Calculated properties

alpha-Ga₂O₃ [R3̄c], Al_{Ga} center, N_defect = 1E+20 cm-3, zero defect charge | r2SCAN + T-matrix and Boltzmann transport (remark: this method missed its lab check) | average rate of phonon scattering by defects at 1.5 THz 0.11 ns⁻¹ | average rate of phonon scattering by defects at 2 THz 0.38 ns⁻¹ | average rate of phonon scattering by defects at 3 THz 2.6 ns⁻¹ | average rate of phonon scattering by defects at 4 THz 15 ns⁻¹ | average rate of phonon scattering by defects at 6 THz 48 ns⁻¹ | average rate of phonon scattering by defects at 8 THz 53 ns⁻¹
3C-SiC, Ca_{Si} center, defect charge +1, spin moment 3 μB, concentration 1·10²⁰ cm⁻³, neglecting scattering by free electrons and holes | r2SCAN + T-matrix and Boltzmann transport (remark: this method missed its lab check on dopants that give free carriers; the defect's scattering is probably a little low; leaves out scattering by the defect's spin or reorientation) | average rate of phonon scattering by defects at 2 THz 41 ns⁻¹ | average rate of phonon scattering by defects at 3 THz 32 ns⁻¹ | average rate of phonon scattering by defects at 4 THz 110 ns⁻¹ | average rate of phonon scattering by defects at 6 THz 55 ns⁻¹ | average rate of phonon scattering by defects at 8 THz 89 ns⁻¹ | average rate of phonon scattering by defects at 12 THz 140 ns⁻¹
β-Si3N4 [P63/m], H on N's site, 2c (on the threefold axis) N site, charge +2, no free-carrier scattering, 1e20 defects/cm³ | PBEsol (partly with r2SCAN force constants) + T-matrix and Boltzmann transport (remark: the same calculation in r2SCAN missed its lab check on dopants that give free carriers; the defect's scattering is probably a little low; this method makes the pure crystal's conductivity far too high; rough, as a distortion around the defect is nearly unstable) | average rate of phonon scattering by defects at 2 THz 1.4 ns⁻¹ | average rate of phonon scattering by defects at 3 THz 21 ns⁻¹ | average rate of phonon scattering by defects at 4 THz 68 ns⁻¹ | average rate of phonon scattering by defects at 6 THz 110 ns⁻¹ | average rate of phonon scattering by defects at 8 THz 120 ns⁻¹ | average rate of phonon scattering by defects at 12 THz 120 ns⁻¹
cubic InP [F4̄3m], F_{P} center, charge state 0, off-center F resembling a vacancy-interstitial pair, defect density 1e20 cm⁻³ | r2SCAN + T-matrix and Boltzmann transport (remark: this method missed its lab check; rough, as an atom is too loosely held to be harmonic) | average rate of phonon scattering by defects at 0.5 THz 0.37 ns⁻¹ | average rate of phonon scattering by defects at 1 THz 17 ns⁻¹ | average rate of phonon scattering by defects at 1.5 THz 75 ns⁻¹ | average rate of phonon scattering by defects at 2 THz 62 ns⁻¹ | average rate of phonon scattering by defects at 3 THz 95 ns⁻¹
C [Fd-3m], Mn on C's site, charge -1, no free-carrier scattering, 1e20 defects/cm³ | PBEsol (partly with r2SCAN force constants) + T-matrix and Boltzmann transport (remark: the same calculation in r2SCAN missed its lab check on dopants that give free carriers; from a small supercell, whose images affect the defect strongly) | average rate of phonon scattering by defects at 4 THz 1.2 ns⁻¹ | average rate of phonon scattering by defects at 6 THz 14 ns⁻¹ | average rate of phonon scattering by defects at 8 THz 460 ns⁻¹ | average rate of phonon scattering by defects at 12 THz 80 ns⁻¹ | average rate of phonon scattering by defects at 16 THz 130 ns⁻¹ | average rate of phonon scattering by defects at 24 THz 100 ns⁻¹
c-Si, Hᵢ center, defects of charge -1 at 1 × 10²⁰ cm⁻³, no scattering by free electrons or holes | r2SCAN + T-matrix and Boltzmann transport (remark: this method missed its lab check on dopants that give free carriers) | average rate of phonon scattering by defects at 1 THz 0.020 ns⁻¹ | average rate of phonon scattering by defects at 1.5 THz 0.11 ns⁻¹ | average rate of phonon scattering by defects at 2 THz 0.42 ns⁻¹ | average rate of phonon scattering by defects at 3 THz 8.6 ns⁻¹ | average rate of phonon scattering by defects at 4 THz 87 ns⁻¹ | average rate of phonon scattering by defects at 6 THz 45 ns⁻¹
alpha-Al₂O₃ [R3̄c], W_{Al} center, defects of charge +3 at 1 × 10²⁰ cm⁻³, no scattering by free electrons or holes | r2SCAN + T-matrix and Boltzmann transport (remark: this method missed its lab check on dopants that give free carriers; the defect's scattering is probably a little low) | average rate of phonon scattering by defects at 2 THz 7.4 ns⁻¹ | average rate of phonon scattering by defects at 3 THz 220 ns⁻¹ | average rate of phonon scattering by defects at 4 THz 430 ns⁻¹ | average rate of phonon scattering by defects at 6 THz 170 ns⁻¹ | average rate of phonon scattering by defects at 8 THz 210 ns⁻¹ | average rate of phonon scattering by defects at 12 THz 200 ns⁻¹
GaInZnO₄ [R3m], N_{O} center, ordered configuration, O site (3 Ga, 1 Zn neighbors), charge state q = 0, 1 unpaired e⁻, n_def = 1 × 10²⁰ cm⁻³ | r2SCAN + T-matrix and Boltzmann transport (remark: this method missed its lab check; leaves out scattering by the defect's spin or reorientation; the real, disordered material conducts heat much less well) | average rate of phonon scattering by defects at 0.5 THz 0.0010 ns⁻¹ | average rate of phonon scattering by defects at 1 THz 0.022 ns⁻¹ | average rate of phonon scattering by defects at 1.5 THz 0.15 ns⁻¹ | average rate of phonon scattering by defects at 2 THz 0.71 ns⁻¹ | average rate of phonon scattering by defects at 3 THz 15 ns⁻¹ | average rate of phonon scattering by defects at 4 THz 5.3 ns⁻¹
wurtzite AlN [P63mc], B on Al's site, neutral, 1e20 defects/cm³ | r2SCAN + T-matrix and Boltzmann transport (remark: this method missed its lab check) | average rate of phonon scattering by defects at 2 THz 0.072 ns⁻¹ | average rate of phonon scattering by defects at 3 THz 0.41 ns⁻¹ | average rate of phonon scattering by defects at 4 THz 1.5 ns⁻¹ | average rate of phonon scattering by defects at 6 THz 9.0 ns⁻¹ | average rate of phonon scattering by defects at 8 THz 50 ns⁻¹ | average rate of phonon scattering by defects at 12 THz 110 ns⁻¹
monoclinic HfO₂, C_{O} center, O_3c site, defect charge -2, N_def = 1×10²⁰ cm⁻³, scattering by carriers omitted | HSE06 (partly with r2SCAN force constants) + T-matrix and Boltzmann transport (remark: the same calculation in r2SCAN missed its lab check on dopants that give free carriers; the defect's scattering is probably a little low; the host's anharmonic force constants fit less well than usual) | average rate of phonon scattering by defects at 1.5 THz 3.4 ns⁻¹ | average rate of phonon scattering by defects at 2 THz 18 ns⁻¹ | average rate of phonon scattering by defects at 3 THz 69 ns⁻¹ | average rate of phonon scattering by defects at 4 THz 55 ns⁻¹ | average rate of phonon scattering by defects at 6 THz 66 ns⁻¹ | average rate of phonon scattering by defects at 8 THz 91 ns⁻¹
zinc-blende GeSi [F-43m], Ga on Ge's site, ordered model, charge -1, no free-carrier scattering, 1e20 defects/cm³ | PBEsol (partly with r2SCAN force constants) + T-matrix and Boltzmann transport (remark: the same calculation in r2SCAN missed its lab check on dopants that give free carriers; the real, disordered material conducts heat much less well) | average rate of phonon scattering by defects at 0.5 THz 0.0013 ns⁻¹ | average rate of phonon scattering by defects at 1 THz 0.021 ns⁻¹ | average rate of phonon scattering by defects at 1.5 THz 0.11 ns⁻¹ | average rate of phonon scattering by defects at 2 THz 0.87 ns⁻¹ | average rate of phonon scattering by defects at 3 THz 13 ns⁻¹ | average rate of phonon scattering by defects at 4 THz 12 ns⁻¹
c-In₂O₃, Rh_{In} center, S₆ site of the In sublattice, no net charge, 1x10^20 defects per cm^3 | HSE06 (partly with r2SCAN force constants) + T-matrix and Boltzmann transport (remark: the same calculation in r2SCAN missed its lab check) | average rate of phonon scattering by defects at 0.5 THz 0.0084 ns⁻¹ | average rate of phonon scattering by defects at 1 THz 0.11 ns⁻¹ | average rate of phonon scattering by defects at 1.5 THz 0.48 ns⁻¹ | average rate of phonon scattering by defects at 2 THz 1.5 ns⁻¹ | average rate of phonon scattering by defects at 3 THz 18 ns⁻¹ | average rate of phonon scattering by defects at 4 THz 27 ns⁻¹
rutile GeO₂, vacant Ge lattice site, defects of charge -4 at 1 × 10²⁰ cm⁻³, no scattering by free electrons or holes | r2SCAN + T-matrix and Boltzmann transport (remark: this method missed its lab check on dopants that give free carriers; the defect's scattering is probably a little low; the change in the bonds probably reaches beyond the atoms calculated; a lower structure may have been missed; this charge state may not be the stable one) | average rate of phonon scattering by defects at 1.5 THz 1.5 ns⁻¹ | average rate of phonon scattering by defects at 2 THz 4.3 ns⁻¹ | average rate of phonon scattering by defects at 3 THz 23 ns⁻¹ | average rate of phonon scattering by defects at 4 THz 110 ns⁻¹ | average rate of phonon scattering by defects at 6 THz 180 ns⁻¹ | average rate of phonon scattering by defects at 8 THz 220 ns⁻¹
cubic AlP, Oᵢ center, N_defect = 1E+20 cm-3, zero defect charge | r2SCAN + T-matrix and Boltzmann transport (remark: this method missed its lab check; rough, as an atom is too loosely held to be harmonic; its structure depends on the supercell's size) | average rate of phonon scattering by defects at 1 THz 0.13 ns⁻¹ | average rate of phonon scattering by defects at 1.5 THz 24 ns⁻¹ | average rate of phonon scattering by defects at 2 THz 8.0 ns⁻¹ | average rate of phonon scattering by defects at 3 THz 14 ns⁻¹ | average rate of phonon scattering by defects at 4 THz 54 ns⁻¹ | average rate of phonon scattering by defects at 6 THz 71 ns⁻¹
MgO [Fm-3m], Nb on Mg's site, charge +3, no free-carrier scattering, 1e20 defects/cm³ | PBEsol (partly with r2SCAN force constants) + T-matrix and Boltzmann transport (remark: the same calculation in r2SCAN missed its lab check on dopants that give free carriers; the defect's scattering is probably a little low) | average rate of phonon scattering by defects at 2 THz 1.6 ns⁻¹ | average rate of phonon scattering by defects at 3 THz 11 ns⁻¹ | average rate of phonon scattering by defects at 4 THz 100 ns⁻¹ | average rate of phonon scattering by defects at 6 THz 160 ns⁻¹ | average rate of phonon scattering by defects at 8 THz 170 ns⁻¹ | average rate of phonon scattering by defects at 12 THz 240 ns⁻¹
zinc-blende AlSb, O_{Sb} center, q = -1, O relaxed off-site, no electron–phonon scattering, defect density 1e20 cm⁻³ | r2SCAN + T-matrix and Boltzmann transport (remark: this method missed its lab check on dopants that give free carriers; the defect's scattering is probably a little low) | average rate of phonon scattering by defects at 0.5 THz 1.6 ns⁻¹ | average rate of phonon scattering by defects at 1 THz 77 ns⁻¹ | average rate of phonon scattering by defects at 1.5 THz 65 ns⁻¹ | average rate of phonon scattering by defects at 2 THz 71 ns⁻¹ | average rate of phonon scattering by defects at 3 THz 120 ns⁻¹